Calculated properties

calcium scandium gold telluride (CaScAuTe$_{3}$) (#11), (100) face, d$_{slab}$ = 7.8 Å
functional: HSE06
remark: doubtful: it includes the strain energy of another functional's geometry
surface energy: 0.6 J/m²